bare (111) slab of bixbyite-phase In2O3, Cl atom (in ClMoO2; bonded to Mo) of the adsorbed product of the step MoO2Cl2 → MoO2Cl* + Cl*, surface concentration Γ = 0.56 nm⁻²; HSE06 ΔSCF on r2SCAN+rVV10 geometries (remark: not checked against measurements; the product may have lower forms); Cl 2p3/2 core-electron binding energy shift (ΔCEBE) relative to Cl bound to Mo in an isolated MoO2Cl2 molecule -1.27 eV
gaseous In(MeCp)Me2, name: dimethyl(methylcyclopentadienyl)indium; ωB97M-V without VV10//ωB97X-D3(BJ); electric dipole moment 1.48 D
amorphous In-Ga-Zn oxide (In:Ga:Zn = 2:2:1), In atom (bonded to 6 O at 2.10 to 2.50 Å), defect-free, quenched sample 8; r2SCAN with semicore states (remark: such values missed their lab check, which had only other elements; a learned potential made the glass); C_Q (e²qQ/h) of ¹¹⁵In 209 MHz
uncovered (110) face of molybdenum, C atom (bonded to 3 H and C) of intact adsorbed acetic acid, surface concentration Γ = 0.89 nm⁻²; r2SCAN+rVV10; length of the shortest carbon–hydrogen bond 1.09 Å; longest C-H bond distance 1.10 Å; C–C bond length 1.50 Å; height h above the top non-H atom of the adsorbate-free slab 3.4 Å
step with initial state cyclo[C(C(C)(CH3))CHCHC(C)CHCH]* and final state cyclo[C(C(C)(CH3))CHCC(C)CHCH]* + H* on Ru (10-11); harmonic transition-state theory on RPBE//rev-vdW-DF2; log10(k_f/s⁻¹) at 200 °C 5.9; log10(k_f/s⁻¹) at 300 °C 7.2; log10(k_f/s⁻¹) at 400 °C 8.1; log10 of the reverse rate constant in s⁻¹ at 300 °C, per site at unit coverages 7.7
low-density a-InGaZnO4 model with ρ = 5.53 g·cm⁻³, O atom (bonded to 1 Ga and 3 Zn; 2.65 Å from the defect) at interstitial H (charge -1; as H on metal; nearest metals Zn at 1.8 Å, In at 1.9 Å, Ga at 2.6 Å, Zn at 2.7 Å and Ga at 3.4 Å); LAK on r2SCAN geometries (remark: such values missed their lab check; a learned potential made the glass; usually not the lowest form at this charge; the sign means little, as η is near 1); ¹⁷O quadrupolar coupling constant C_Q 1.41 MHz
gas-phase reaction SiF3(NMe2) → SiHF3 + MeN=CH2; PBE0-D3(BJ); modulus of the imaginary harmonic frequency of the transition structure 871 cm⁻¹; r‡(C···H), breaking 1.828 Å; r‡(Si···N), breaking 1.813 Å; forming Si-H bond length in the transition state 1.658 Å
gas-phase reaction Cr(acac)3 + H2O → Cr(OH)(acac)2 + Hacac, acac: acetylacetonato; r2SCAN-D4//PBE0-D3(BJ) (remark: not checked against measurements); ΔrH(298 K) 130.3 kJ mol⁻¹
one Mo atom on free-standing pristine monolayer 1H-MoSe2, where it lands; r2SCAN+rVV10 (remark: this method missed its lab check); d_⊥ from the sheet mid-plane 3.53 Å
F-loss channel forming CF3CF⁻ in DEA to gaseous C2F5, parent molecule: pentafluoroethyl radical; B2GP-PLYP-D3(BJ)//ωB97X-D3(BJ) (remark: not checked against measurements); thermodynamic threshold (T = 0 K) 2.94 eV
gas-phase reaction MoI4 + NH3 → MoI3(NH2) + HI; ωB97M-V//PBE0-D3(BJ) (remark: not checked against measurements; the barrier from the reactants' complex may be much higher); one-step enthalpic barrier at 298 K, measured from the isolated reactants 74.8 kJ mol⁻¹; Δ‡G (one step, 298 K, 1 bar, from separated reactants) 112 kJ mol⁻¹; Δ‡G (one step, 500 K, 1 bar, from separated reactants) 139 kJ mol⁻¹; Δ‡G (one step, 700 K, 1 bar, from separated reactants) 165 kJ mol⁻¹
one Au atom on free-standing monolayer h-BN with a single B vacancy whose 3 rim atoms are replaced by O; r2SCAN+rVV10 (remark: not checked against measurements); barrier to cross the sheet from its landing position 3.22 eV